Calculated properties

crystal	space group	case	theory	calculated band gap [eV]	measured
C16H22O8	P-1	at 1 GPa	r2SCAN+D3(BJ)	2.9	-
SiTe	C2	+1% uniaxial strain along [100]	HSE06+D3	0.7	unstrained SiTe (amorphous): optical gap 1.24 eV (mobility edge to mobility edge transition, pump-probe reflectivity)